Relaxed structures from a DFT study of Ni on Ga's site at the Ga core of the perfect 60° dislocation in GaAs (F-43m)

They can include metastable forms and reference structures, such as a clean host or a free molecule. Learned potentials proposed many of the starting structures, and made any amorphous part.

The defect in the dipole's cell (As288Ga287Ni, charge -1, net moment 2 μB), relaxed in r2SCAN:
576
Lattice="18.9511 -19.7375 -0.8986 22.6495 19.7375 0.508 0 0 16.0337" pbc="T T T"
As 24.985 -0.337 -0.227
Ni 27.139 0.577 -0.138
As 23.046 -3.675 0.012
Ga 18.342 -2.88 -0.001
Ga 25.353 -2.788 0.017
Ga 23.195 -6.143 0.141
As 16.105 -3.755 0.085
As 20.644 -16.86 0.209
Ga 23.025 -16.025 0.205
As 23.191 -13.558 0.235
As 25.61 -10.272 0.231
Ga 20.933 -9.442 0.222
As 20.887 -6.979 0.162
As 27.962 -6.915 0.208
Ga 16.27 -6.196 0.222
As 30.331 -3.43 0.203
Ga 16.116 -16.038 0.267
As 16.275 -13.582 0.325
Ga 25.556 -12.763 0.251
Ga 18.579 -12.739 0.265
As 18.628 -10.282 0.266
Ga 27.957 -9.432 0.271
Ga 30.303 -5.978 0.276
Ga 14.066 -9.485 0.384
As 14.014 -7.062 0.388
Ga 11.648 -3.023 0.413
As 11.142 -0.648 0.379
As 11.782 -10.296 0.509
Ga 32.857 -2.743 0.497
Ga 9.475 -6.373 0.619
As 7.162 -7.054 0.723
As 9.473 -3.99 0.742
As 40.425 -0.437 0.663
As 33.49 -0.319 0.729
Ga 35.898 0.44 0.69
As 36.455 2.864 0.836
Ga 5.171 -2.858 0.875
Ga 1.196 0.441 1.046
Ga 32.108 3.953 1.002
Ga 34.435 7.034 0.958
As 5.709 -0.441 1.072
Ga 8.136 0.329 1.064
As 8.824 2.742 1.137
As 29.877 3.083 1.134
As 32.123 6.346 1.057
Ga 27.56 7.067 1.231
Ga 29.813 10.275 1.161
Ga 11.361 3.45 1.266
Ga 25.464 3.718 1.346
As 11.317 6.002 1.251
As 25.315 6.173 1.341
Ga 13.655 6.923 1.327
As 13.659 9.444 1.277
As 27.522 9.489 1.254
Ga 16.004 10.271 1.349
Ga 22.975 10.279 1.349
Ga 25.332 13.587 1.338
As 18.408 6.15 1.407
Ga 20.716 6.978 1.399
As 20.671 9.442 1.375
As 23.028 12.737 1.379
As 16.064 12.76 1.355
Ga 18.424 13.556 1.396
As 25.504 16.039 1.418
As 14.451 -0.545 1.546
As 16.257 2.833 1.463
As 23.218 2.856 1.496
Ga 18.562 3.683 1.488
As 18.62 16.02 1.458
Ga 20.994 16.862 1.465
As 21.388 -0.436 1.745
As 28.283 -0.429 1.749
Ga 16.683 0.384 1.669
Ga 23.661 0.41 1.69
As 19.529 -3.713 2.024
Ga 21.807 -2.875 1.981
As 26.624 -3.653 2.061
Ga 14.937 -2.931 2.071
Ga 30.24 0.868 2.069
Ga 19.534 -16.023 2.221
Ga 22.039 -12.732 2.239
As 22.095 -10.267 2.228
Ga 24.425 -9.447 2.223
As 17.426 -7.013 2.226
As 24.394 -6.973 2.16
Ga 19.705 -6.167 2.158
Ga 26.719 -6.124 2.186
Ga 28.979 -2.763 2.172
As 17.197 -16.884 2.257
As 19.709 -13.564 2.261
Ga 15.178 -12.732 2.344
As 29.12 -10.317 2.295
Ga 17.485 -9.459 2.274
As 31.477 -6.887 2.312
As 15.2 -10.297 2.373
Ga 12.872 -6.269 2.41
As 12.754 -3.855 2.397
Ga 10.637 -9.527 2.536
Ga 33.854 -6.121 2.456
As 34.013 -3.637 2.505
As 10.615 -7.127 2.596
Ga 36.446 -2.864 2.568
As 36.964 -0.432 2.682
Ga 39.346 0.419 2.675
Ga 6.075 -6.211 2.752
Ga 8.463 -3.097 2.789
Ga 32.553 0.725 2.777
As 6.16 -3.778 2.853
Ga 35.45 3.784 2.859
As 35.536 6.208 2.941
As 2.27 -0.416 3.045
As 33.159 3.082 2.974
As 9.05 -0.73 3.091
Ga 4.649 0.436 3.074
As 5.205 2.863 3.106
Ga 7.654 3.62 3.136
Ga 30.989 7.106 3.084
As 30.963 9.51 3.143
Ga 28.75 3.888 3.155
As 7.761 6.112 3.161
As 28.713 6.3 3.22
Ga 10.141 6.892 3.234
As 12.671 2.704 3.309
As 24.115 9.448 3.342
Ga 12.49 10.322 3.26
Ga 26.395 10.3 3.274
As 26.426 12.738 3.325
Ga 13.153 0.233 3.429
As 26.591 2.887 3.389
Ga 14.994 3.634 3.423
As 14.881 6.121 3.355
As 21.886 6.156 3.408
Ga 17.21 6.964 3.397
Ga 24.168 6.995 3.35
As 17.181 9.442 3.362
Ga 19.511 10.261 3.379
As 19.572 12.728 3.397
Ga 21.901 13.563 3.393
Ga 24.432 16.888 3.438
As 19.773 2.856 3.518
Ga 22.052 3.698 3.481
As 22.097 16.022 3.459
As 17.913 -0.445 3.719
Ga 20.178 0.41 3.708
Ga 27.076 0.467 3.694
As 24.838 -0.437 3.772
As 23.025 -3.707 4.019
Ga 18.344 -2.88 4.006
Ga 25.336 -2.87 4.015
Ga 23.186 -6.168 4.148
As 16.107 -3.754 4.093
As 20.644 -16.86 4.217
Ga 23.024 -16.025 4.214
As 23.19 -13.558 4.243
As 25.609 -10.273 4.238
Ga 20.929 -9.451 4.23
As 20.878 -6.991 4.171
As 27.962 -6.92 4.216
Ga 16.272 -6.195 4.23
As 30.355 -3.457 4.226
Ga 16.117 -16.039 4.274
As 16.274 -13.584 4.333
Ga 25.555 -12.764 4.259
Ga 18.578 -12.742 4.273
As 18.625 -10.286 4.274
Ga 27.956 -9.436 4.28
Ga 30.309 -6 4.294
Ga 14.069 -9.483 4.393
As 14.015 -7.06 4.397
Ga 11.648 -3.023 4.422
As 11.141 -0.648 4.388
As 11.785 -10.292 4.518
Ga 32.879 -2.745 4.509
Ga 9.475 -6.373 4.627
As 7.162 -7.054 4.731
As 40.424 -0.436 4.67
As 33.496 -0.319 4.74
Ga 35.905 0.44 4.699
As 9.473 -3.99 4.751
As 36.455 2.865 4.843
Ga 5.17 -2.859 4.883
Ga 32.13 3.963 5.013
Ga 34.44 7.039 4.967
As 5.708 -0.442 5.08
Ga 8.135 0.329 5.072
Ga 1.195 0.441 5.054
As 8.823 2.742 5.146
As 32.128 6.354 5.066
As 29.894 3.106 5.15
Ga 27.562 7.066 5.242
Ga 29.813 10.275 5.169
Ga 11.361 3.45 5.274
As 11.317 6.001 5.259
Ga 13.654 6.922 5.336
As 13.659 9.443 5.286
As 27.522 9.489 5.263
Ga 25.332 13.586 5.346
Ga 25.457 3.721 5.395
As 18.409 6.149 5.414
As 25.316 6.173 5.351
Ga 20.717 6.978 5.408
As 20.671 9.441 5.382
Ga 16.004 10.27 5.357
Ga 22.977 10.275 5.355
As 23.029 12.734 5.386
As 16.065 12.758 5.364
Ga 18.424 13.556 5.405
As 25.503 16.039 5.426
As 16.258 2.833 5.471
As 23.215 2.853 5.505
Ga 18.563 3.682 5.497
As 18.62 16.021 5.465
Ga 20.994 16.863 5.473
As 14.453 -0.544 5.553
Ga 16.685 0.384 5.676
Ga 23.639 0.414 5.735
As 21.377 -0.442 5.758
As 28.277 -0.364 5.799
As 19.527 -3.716 6.033
Ga 21.805 -2.883 5.993
As 26.612 -3.657 6.075
Ga 14.938 -2.931 6.079
Ga 28.958 -2.769 6.145
Ga 30.265 0.904 6.086
Ga 19.534 -16.023 6.229
Ga 22.04 -12.733 6.248
As 22.095 -10.268 6.237
Ga 24.426 -9.45 6.233
As 17.424 -7.014 6.235
As 24.393 -6.976 6.17
Ga 19.703 -6.171 6.167
Ga 26.722 -6.134 6.197
As 17.197 -16.884 6.265
As 19.709 -13.565 6.27
As 29.12 -10.319 6.304
Ga 17.484 -9.46 6.283
As 31.481 -6.895 6.327
Ga 15.179 -12.732 6.353
As 15.2 -10.297 6.382
Ga 12.873 -6.268 6.419
As 12.754 -3.855 6.405
Ga 10.638 -9.525 6.545
Ga 33.857 -6.124 6.465
As 34.019 -3.64 6.519
As 10.615 -7.126 6.604
Ga 36.452 -2.865 6.579
As 36.968 -0.433 6.692
Ga 39.349 0.419 6.684
Ga 6.075 -6.211 6.76
Ga 8.463 -3.097 6.798
Ga 32.569 0.727 6.791
As 6.16 -3.778 6.861
Ga 35.458 3.786 6.869
As 33.168 3.084 6.987
As 35.538 6.209 6.95
As 9.05 -0.729 7.099
As 2.269 -0.415 7.052
Ga 4.648 0.436 7.082
As 5.204 2.863 7.114
Ga 7.654 3.62 7.145
Ga 30.993 7.11 7.094
Ga 28.758 3.897 7.175
As 7.761 6.112 7.17
As 28.715 6.306 7.233
Ga 10.141 6.89 7.243
As 30.964 9.513 7.152
As 12.671 2.703 7.317
Ga 12.491 10.316 7.273
Ga 26.395 10.301 7.283
As 26.427 12.738 7.333
Ga 13.155 0.233 7.437
As 26.595 2.905 7.423
Ga 14.993 3.634 7.432
As 14.881 6.12 7.363
As 21.886 6.154 7.416
Ga 17.21 6.963 7.405
Ga 24.167 6.995 7.361
As 17.181 9.441 7.37
As 24.115 9.449 7.35
Ga 19.511 10.262 7.386
As 19.573 12.728 7.405
Ga 21.901 13.564 7.399
Ga 24.432 16.888 7.446
As 19.772 2.854 7.527
Ga 22.049 3.695 7.497
As 22.097 16.022 7.466
As 17.907 -0.447 7.729
Ga 20.171 0.407 7.723
As 24.829 -0.435 7.796
Ga 27.053 0.491 7.755
As 23.023 -3.708 8.031
Ga 18.343 -2.881 8.016
Ga 25.331 -2.869 8.036
As 16.105 -3.755 8.102
As 20.644 -16.86 8.225
Ga 23.024 -16.025 8.222
As 25.609 -10.274 8.248
Ga 20.929 -9.451 8.239
As 20.878 -6.991 8.18
As 27.961 -6.919 8.228
Ga 16.271 -6.195 8.239
Ga 23.186 -6.169 8.159
As 30.34 -3.435 8.222
Ga 16.119 -16.038 8.284
As 16.275 -13.583 8.343
As 23.19 -13.558 8.252
Ga 25.555 -12.764 8.268
Ga 18.579 -12.742 8.282
As 18.625 -10.286 8.283
Ga 27.957 -9.437 8.289
Ga 30.304 -5.99 8.298
Ga 14.069 -9.483 8.402
As 14.014 -7.06 8.405
Ga 11.649 -3.023 8.43
As 11.142 -0.648 8.394
As 11.785 -10.292 8.527
Ga 32.876 -2.74 8.515
Ga 9.476 -6.373 8.636
As 7.163 -7.053 8.74
As 40.425 -0.437 8.679
Ga 35.91 0.441 8.709
As 9.473 -3.989 8.759
As 33.502 -0.318 8.753
Ga 5.17 -2.858 8.891
As 36.458 2.866 8.854
Ga 32.132 3.964 9.024
Ga 34.441 7.039 8.977
As 5.708 -0.441 9.088
Ga 8.134 0.329 9.081
Ga 1.196 0.441 9.063
As 32.128 6.354 9.076
As 8.823 2.742 9.154
As 29.896 3.109 9.165
Ga 29.814 10.276 9.179
Ga 11.361 3.45 9.283
As 11.317 6.001 9.268
Ga 13.655 6.921 9.346
Ga 27.561 7.069 9.256
As 13.66 9.442 9.297
As 27.522 9.491 9.272
Ga 25.452 3.73 9.43
As 18.408 6.149 9.422
As 25.313 6.18 9.364
Ga 20.715 6.978 9.416
As 20.671 9.441 9.389
Ga 16.005 10.269 9.367
Ga 22.974 10.28 9.36
As 23.028 12.738 9.393
As 16.066 12.758 9.374
Ga 18.426 13.556 9.414
Ga 25.332 13.587 9.354
As 25.503 16.039 9.435
As 16.256 2.832 9.479
As 23.213 2.856 9.519
Ga 18.56 3.682 9.506
As 18.623 16.02 9.476
Ga 20.996 16.863 9.482
As 14.453 -0.545 9.563
Ga 16.685 0.383 9.688
As 21.372 -0.441 9.771
As 28.266 -0.352 9.83
Ga 23.633 0.416 9.764
As 19.526 -3.716 10.042
Ga 21.803 -2.881 10.007
As 26.61 -3.652 10.089
Ga 14.938 -2.931 10.088
Ga 30.262 0.905 10.1
Ga 19.534 -16.023 10.238
As 22.095 -10.267 10.246
Ga 24.426 -9.449 10.242
As 17.424 -7.014 10.244
As 24.393 -6.974 10.18
Ga 19.703 -6.17 10.176
Ga 26.721 -6.129 10.207
Ga 28.955 -2.759 10.156
As 17.198 -16.884 10.275
As 19.71 -13.564 10.279
Ga 22.04 -12.733 10.257
As 29.12 -10.317 10.313
Ga 17.484 -9.46 10.292
As 31.476 -6.883 10.335
Ga 15.179 -12.732 10.362
As 15.2 -10.297 10.391
Ga 12.872 -6.268 10.428
As 12.754 -3.855 10.414
Ga 33.855 -6.121 10.473
As 34.015 -3.637 10.527
Ga 10.638 -9.525 10.554
As 10.615 -7.126 10.613
Ga 36.45 -2.864 10.587
As 36.968 -0.432 10.703
Ga 39.349 0.419 10.693
Ga 6.075 -6.21 10.769
Ga 8.463 -3.097 10.806
Ga 32.568 0.727 10.801
As 6.16 -3.777 10.87
Ga 35.457 3.785 10.879
As 33.168 3.083 10.997
As 35.538 6.208 10.959
As 9.05 -0.729 11.107
As 2.269 -0.415 11.061
Ga 4.648 0.436 11.091
As 5.205 2.864 11.123
Ga 30.99 7.109 11.105
Ga 7.654 3.62 11.153
Ga 28.75 3.894 11.192
As 7.761 6.113 11.179
As 28.714 6.305 11.243
As 30.964 9.512 11.161
As 12.671 2.703 11.325
Ga 10.142 6.891 11.251
Ga 12.489 10.323 11.28
Ga 26.394 10.303 11.292
As 26.427 12.74 11.342
Ga 13.153 0.233 11.445
As 26.588 2.905 11.444
Ga 14.994 3.633 11.441
As 14.882 6.119 11.373
As 21.882 6.157 11.424
Ga 17.211 6.963 11.414
Ga 24.159 7.011 11.367
As 17.182 9.441 11.379
As 24.111 9.46 11.357
Ga 19.512 10.261 11.395
As 19.573 12.728 11.414
Ga 21.902 13.563 11.409
As 19.767 2.855 11.535
Ga 22.043 3.698 11.51
As 22.098 16.022 11.476
Ga 24.433 16.888 11.455
As 17.911 -0.445 11.741
Ga 20.176 0.409 11.74
As 24.829 -0.423 11.815
Ga 27.065 0.488 11.823
As 23.022 -3.703 12.042
Ga 18.344 -2.88 12.026
As 16.106 -3.755 12.111
Ga 25.329 -2.857 12.052
As 20.644 -16.86 12.234
Ga 23.025 -16.025 12.231
Ga 20.929 -9.45 12.248
As 20.878 -6.99 12.189
As 27.961 -6.914 12.237
Ga 16.271 -6.195 12.248
Ga 23.185 -6.164 12.169
As 30.332 -3.418 12.237
Ga 16.117 -16.039 12.293
As 23.191 -13.557 12.261
Ga 25.556 -12.762 12.277
Ga 18.578 -12.741 12.29
As 18.625 -10.285 12.291
As 25.61 -10.271 12.258
Ga 27.957 -9.432 12.298
Ga 30.3 -5.976 12.308
As 16.274 -13.584 12.351
Ga 14.068 -9.484 12.411
As 14.014 -7.061 12.414
Ga 11.648 -3.023 12.439
As 11.142 -0.648 12.403
As 11.784 -10.294 12.535
Ga 32.87 -2.736 12.522
Ga 9.476 -6.372 12.644
As 7.163 -7.052 12.749
As 40.425 -0.437 12.688
Ga 35.904 0.44 12.719
As 9.473 -3.989 12.768
As 33.497 -0.316 12.764
Ga 5.171 -2.858 12.9
As 36.456 2.864 12.863
Ga 32.123 3.957 13.035
Ga 34.438 7.036 12.986
As 5.709 -0.441 13.097
Ga 8.135 0.329 13.089
Ga 1.196 0.441 13.072
As 32.126 6.349 13.084
As 8.824 2.742 13.163
As 29.893 3.096 13.174
Ga 29.813 10.277 13.187
Ga 11.361 3.45 13.291
As 11.317 6.002 13.276
Ga 27.559 7.071 13.266
As 13.66 9.444 13.303
As 27.523 9.493 13.28
Ga 25.443 3.764 13.442
As 18.408 6.149 13.432
As 25.305 6.203 13.364
Ga 13.655 6.922 13.353
Ga 20.716 6.979 13.426
As 20.671 9.442 13.399
Ga 16.005 10.271 13.374
Ga 22.975 10.28 13.373
As 23.028 12.737 13.403
As 16.065 12.759 13.381
Ga 18.425 13.556 13.422
Ga 25.332 13.587 13.363
As 25.504 16.04 13.444
As 16.256 2.832 13.488
As 23.212 2.858 13.52
Ga 18.561 3.682 13.517
As 18.621 16.02 13.484
Ga 20.995 16.862 13.49
As 14.45 -0.546 13.571
Ga 16.682 0.383 13.695
As 21.391 -0.429 13.784
Ga 23.666 0.419 13.813
As 28.174 -0.311 13.946
Ga 21.807 -2.869 14.019
As 19.53 -3.712 14.051
As 26.611 -3.644 14.098
Ga 14.937 -2.932 14.097
Ga 30.212 0.879 14.114
Ga 19.534 -16.023 14.247
As 24.394 -6.97 14.188
Ga 19.705 -6.166 14.185
Ga 26.72 -6.118 14.216
Ga 28.936 -2.695 14.159
As 17.198 -16.884 14.284
As 19.71 -13.564 14.287
Ga 22.04 -12.731 14.266
As 22.096 -10.265 14.254
As 29.121 -10.316 14.321
Ga 17.484 -9.459 14.301
Ga 24.426 -9.445 14.251
As 17.426 -7.013 14.252
As 31.477 -6.885 14.338
Ga 15.177 -12.733 14.37
As 15.2 -10.298 14.399
Ga 12.871 -6.27 14.436
As 12.753 -3.856 14.422
Ga 33.854 -6.119 14.48
As 34.011 -3.635 14.534
Ga 10.635 -9.529 14.562
As 10.614 -7.129 14.621
Ga 36.446 -2.864 14.595
As 36.967 -0.433 14.711
Ga 39.348 0.419 14.701
Ga 6.075 -6.21 14.777
Ga 8.463 -3.097 14.815
Ga 32.531 0.72 14.804
As 6.16 -3.777 14.878
Ga 35.449 3.781 14.887
As 33.16 3.073 15.006
As 35.536 6.205 14.967
As 9.051 -0.729 15.116
As 2.27 -0.415 15.07
Ga 4.649 0.436 15.099
As 5.205 2.863 15.131
Ga 30.983 7.101 15.111
Ga 7.654 3.62 15.162
Ga 28.7 3.866 15.184
As 7.762 6.112 15.187
As 28.708 6.288 15.248
As 30.961 9.506 15.168
As 12.671 2.703 15.334
Ga 10.142 6.892 15.259
Ga 12.49 10.323 15.285
Ga 26.394 10.303 15.301
As 26.556 2.822 15.383
Ga 14.993 3.634 15.449
As 14.881 6.12 15.38
As 21.884 6.157 15.434
Ga 17.211 6.964 15.422
Ga 24.164 7.006 15.381
As 17.182 9.442 15.387
As 24.113 9.456 15.37
Ga 19.511 10.262 15.404
As 19.573 12.728 15.423
As 26.426 12.74 15.351
Ga 21.901 13.563 15.418
Ga 13.153 0.233 15.454
As 19.771 2.856 15.544
Ga 22.05 3.697 15.511
As 22.097 16.022 15.484
Ga 24.432 16.888 15.464
As 17.907 -0.446 15.747
Ga 20.171 0.407 15.739
